When LaYO3 (space group Ibca) (at 600 K) is calculated with r2SCAN meta-GGA, the cutoff frequency for 50% of the phonon heat transport is 45 1/cm and the cutoff frequency for 90% of the phonon heat transport is 127 1/cm. When Cu3Sn (space group Cmcm) (at 300 K) is calculated with r2SCAN meta-GGA, the cutoff frequency for 50% of the phonon heat transport is 53 1/cm and the cutoff frequency for 90% of the phonon heat transport is 150 1/cm. When CaMnO3 (space group R-3) (at 600 K) is calculated with r2SCAN+U, the cutoff frequency for 50% of the phonon heat transport is 78 1/cm and the cutoff frequency for 90% of the phonon heat transport is 249 1/cm. When CsAs3O8 (space group C2/c) (temperature: 600 K) is calculated with r2SCAN meta-GGA, the cutoff frequency for 50% of the phonon heat transport is 91 1/cm and the cutoff frequency for 90% of the phonon heat transport is 390 1/cm.